Nb2Pd5Ru (Pbam), neutral palladium monovacancy (site 2 of 3), periodic cell with 32 atoms | r²SCAN | density of states within about 0.4 eV of the Fermi energy: 0.595 states/eV per atom
Al2Cu3Ni (P3m1), silicon replacing aluminum (site 3 of 4), 25% Si-doped | v2-sregTM (remark: doubtful: the cells may be in different spin or electronic states, so their differences needn't come from the stated change) | density of states within about 0.4 eV of the Fermi energy: 0.509 states/eV per atom | net μ_spin per cell: 0.411 μB
NbTaW2 (Pmmm) | SOGGA | density of states within about 0.4 eV of the Fermi energy: 0.754 states/eV per atom
AlLaPt2Si (P4/nmm), neutral platinum monovacancy (4-fold site), periodic cell with 40 atoms | r²SCAN | density of states within about 0.4 eV of the Fermi energy: 0.612 states/eV per atom
Co4Fe3MnNi8 (Pmm2) | DFT-LDA | density of states within about 0.4 eV of the Fermi energy: 1.127 states/eV per atom | spin polarization P close to the Fermi level: -14.10 % | maximum site-projected spin moment: 2.796 μB
AlC3Ta4 MAX phase, oxygen replacing carbon (site 2 of 2), 16.7% O-doped | r²SCAN+D3(BJ) (remark: doubtful: the cells may differ in a second way, such as a distortion that only some of them made, so their differences needn't come from the stated change) | density of states within about 0.4 eV of the Fermi energy: 0.341 states/eV per atom
Ti2O3 (Immm) | r²SCAN | density of states within about 0.4 eV of the Fermi energy: 0.502 states/eV per atom
AsLaNRu (P4/nmm), neutral interstitial lanthanum, periodic cell with 32 atoms | HISS | density of states within about 0.4 eV of the Fermi energy: 0.162 states/eV per atom
CMo2Si (P-6m2) | GGA-PBEsol | density of states within about 0.4 eV of the Fermi energy: 0.494 states/eV per atom
CuPdAu10 (C2/m) | r²SCAN | density of states within about 0.4 eV of the Fermi energy: 0.304 states/eV per atom
ZrGaAl2 (I4/mmm), Zn substituting for Ga, 1 in 9 | GGA-PBEsol | density of states within about 0.4 eV of the Fermi energy: 0.358 states/eV per atom
AgAuPd2Sn4 (P2/m), neutral tin monovacancy (next to 2 Ag, 1 Au and 3 Pd), periodic cell with 32 atoms | mBEEF | density of states within about 0.4 eV of the Fermi energy: 0.398 states/eV per atom
BeCu2GeSe4 (I-42m), phosphorus replacing selenium, on 1 of 16 sublattice sites | HSE | density of states within about 0.4 eV of the Fermi energy: 0.166 states/eV per atom
TaW3Mo2N6 (Cm), neutral Ta-on-W antisite (site 3 of 3), 36-atom cell | HSE | density of states within about 0.4 eV of the Fermi energy: 0.387 states/eV per atom
AgCu4Zn8 (C2/m), neutral interstitial hydrogen, periodic cell with 26 atoms | HSE | density of states within about 0.4 eV of the Fermi energy: 0.144 states/eV per atom
Ge2Si7Sn3 (Cm), aluminum replacing tin (next to 3 Si and 1 Sn), 11.1% Al-doped | HSE12s | density of states within about 0.4 eV of the Fermi energy: 0.043 states/eV per atom
YScAl4 (F-43m), Mg substituting for Sc, 1 in 8 | r²SCAN+SOC | density of states within about 0.4 eV of the Fermi energy: 0.499 states/eV per atom
S2Se2SnV (P-3m1), gallium replacing vanadium, on 1 of 4 sublattice sites | MS0 | density of states within about 0.4 eV of the Fermi energy: 0.254 states/eV per atom | spin polarization P close to the Fermi level: 59.72 % | net μ_spin per cell: 2.272 μB | maximum site-projected spin moment: 1.260 μB
CaSnZn (F-43m), neutral zinc monovacancy, periodic cell with 24 atoms | GGA-PBEsol | density of states within about 0.4 eV of the Fermi energy: 0.269 states/eV per atom
Cu2NiZn3 (P-3m1), neutral copper antisite on the zinc site (next to 7 Cu and 1 Ni), periodic cell with 36 atoms | r²SCAN+rVV10 | density of states within about 0.4 eV of the Fermi energy: 0.342 states/eV per atom
Ba3Fe2LaO9 (P-3m1), neutral iron monovacancy, periodic cell with 30 atoms | GGA-PBEsol | density of states within about 0.4 eV of the Fermi energy: 0.399 states/eV per atom | spin polarization P close to the Fermi level: -35.88 % | net μ_spin per cell: 12 μB | maximum site-projected spin moment: 2.238 μB
NiScZn4 (Pmma), hafnium replacing scandium, on 1 of 4 sublattice sites | r²SCAN | density of states within about 0.4 eV of the Fermi energy: 0.443 states/eV per atom
AsSbY2 (R-3m), lead replacing yttrium, on 1 of 14 sublattice sites | r²SCAN+SOC | density of states within about 0.4 eV of the Fermi energy: 0.195 states/eV per atom
GaSb2Ti5 (I4/mcm), neutral antimony monovacancy, periodic cell with 32 atoms | HISS | density of states within about 0.4 eV of the Fermi energy: 0.501 states/eV per atom
Sc2CoAs (Amm2) | N12 | density of states within about 0.4 eV of the Fermi energy: 0.748 states/eV per atom
AgPt2Sn4 (R-3m) | AM05 | density of states within about 0.4 eV of the Fermi energy: 0.356 states/eV per atom
MgRh6Si4 (P-6m2), neutral silicon antisite on the rhodium site (5-fold site), periodic cell with 33 atoms | rSCAN | density of states within about 0.4 eV of the Fermi energy: 0.327 states/eV per atom
C2N2Ti3V (P4/mmm), tungsten replacing vanadium, on 1 of 4 sublattice sites | optB88-vdW | density of states within about 0.4 eV of the Fermi energy: 0.437 states/eV per atom
AlAu2B4SiV8 (Imm2) | DFT-LDA | density of states within about 0.4 eV of the Fermi energy: 0.557 states/eV per atom
CsCl-type AlPd, molybdenum replacing palladium, on 1 of 16 sublattice sites | GGA-PBEsol | density of states within about 0.4 eV of the Fermi energy: 0.362 states/eV per atom
ScZrPd6 (P4/mmm), neutral Zr-on-Pd antisite (next to 8 Pd and 4 Sc), 32-atom cell | mTASK (remark: doubtful) | density of states within about 0.4 eV of the Fermi energy: 0.314 states/eV per atom
Nb6PdW (I4/mmm), titanium replacing niobium (next to 12 Nb, 1 Pd and 1 W), on 1 of 24 sublattice sites | r²SCAN+SOC | density of states within about 0.4 eV of the Fermi energy: 0.813 states/eV per atom